Simulation summary

crystal, space group, case, method, work function [eV]
TiIrP, Pnma, "(001) surface, ending in Ir over P", r2SCAN meta-GGA, 4.33
(100)-oriented Se2 Yb1 surface, P4/nmm, "top layer Se2 Yb1, then Se2 Yb1", r2SCAN meta-GGA, 5.07
(0001)-oriented As1 Ca1 surface, P-62m, "top layer 2 As, then 3 Ca", r2SCAN+rVV10, 4.51
(100)-oriented C3 Cr2 Nb2 surface, C2/m, "top layer Nb, then Cr", r2SCAN meta-GGA, 4.50
(01-12)-oriented PdRhO₂ delafossite surface, -, "top layer O, then PdRh", r2SCAN meta-GGA, 4.74
(101)-oriented Ba1 Pt1 Si3 surface, I4mm, "top layer half a layer of Ba, then Si", r2SCAN meta-GGA, 2.42
CaAuSi, Imm2, "(101) surface, ending in half a plane of Ca over 2 Au", r2SCAN meta-GGA, 2.89
(111)-oriented epsilon-FeSi surface, -, "top layer Si, then 3 Fe", r2SCAN meta-GGA, 4.85
(10-11)-oriented Cr3 In1 Te8 V1 surface, R3m, "top layer Cr, then 3 Te", r2SCAN+rVV10, 4.66
(100)-oriented N2 Sr1 V1 surface, P2₁/c, "top layer Sr, then N", r2SCAN meta-GGA, 1.93
(001)-oriented In1 La1 Ni2 surface, Pmma, "top layer In, then La", r2SCAN meta-GGA, 3.56
(10-10)-oriented Mg3 Pd2 Ru1 Sn3 surface, P-62m, "top layer Mg, then Pd", r2SCAN meta-GGA, 4.35
(111)-oriented Heusler ThAu₂In surface, -, "top layer In, then Au", r2SCAN meta-GGA, 4.41
(001)-oriented Ge1 Pr5 Si2 surface, I4/mcm, "top layer Ge, then 2 Pr", r2SCAN meta-GGA, 4.15
(103)-oriented Ca2 Sb1 surface, I4/mmm, "top layer Ca, then Sb", r2SCAN+rVV10, 2.35
ThCoSn, P-62m, "(10-10) surface, ending in half a plane of ThCoSn over Sn", r2SCAN meta-GGA, 3.79
(10-10)-oriented In1 Pd1 Y1 surface, P-62m, "top layer In1 Pd1 Y1, then In", r2SCAN meta-GGA, 3.79
(10-11)-oriented Al3 Hf5 N1 surface, P6₃/mcm, "top layer half a layer of HfAl, then HfAl and Hf", r2SCAN meta-GGA, 3.80
(10-10)-oriented Al4 Ge6 La3 surface, P-3m1, "top layer AlGe (out of Al₂Ge₃), then AlGe (out of Al₂Ge₃) and 3 La", r2SCAN meta-GGA, 3.67
(100)-oriented Bi1 Mn7 O12 surface, Im-3, "top layer BiMn₃O₄, then 2 O", r2SCAN meta-GGA, 3.04
(101)-oriented Al2 Co1 Fe1 surface, I4/mmm, "top layer half a layer of Fe, then Al", r2SCAN meta-GGA, 4.18
Hf4AlSi4, C2/m, "(11-2) surface, ending in Si over Hf", r2SCAN meta-GGA, 4.38
(101)-oriented Au1 La2 surface, Pnma, "top layer La, then Au", r2SCAN meta-GGA, 2.85
(10-11)-oriented Al7 C3 N3 surface, P6₃mc, "top layer C, then Al and AlC", r2SCAN meta-GGA, 4.40